DFT results

formula  symmetry  functional  result
ScAl2N3  Imm2, orthorhombic  r2SCAN+rVV10  volume 12 A^3/atom
HfTa2CN2  I4mm  r2SCAN+D3(BJ)+SOC  E_form -1.3 eV atom⁻¹